Calculated properties

Compound	Theory	Remark	Result
melt-quenched amorphous Ta₀.₆₉Zr₀.₃₁O₂.₃₄₅	r2SCAN with HSE06's shift	a learned potential made the glass	calculated Tauc gap 4.84 eV; refractive index at 633 nm 2.128
melt-quenched amorphous aluminum hafnium oxynitride (Hf/(Al+Hf) = 0.09, N/(N+O) = 0.46)	r²SCAN	a learned potential made the glass	low-frequency dielectric constant 9.98
amorphous B47Mg19Zr18Si16 oxide	r²SCAN	a learned potential made the glass	low-frequency dielectric constant 8.25
melt-quenched amorphous Ge₀.₃₆Sb₀.₁₇Te₀.₃₂S₀.₁₅	r2SCAN with HSE06's shift	a learned potential made the glass; this method failed a lab check: Tauc gap, between like materials	calculated Tauc gap 0.551 eV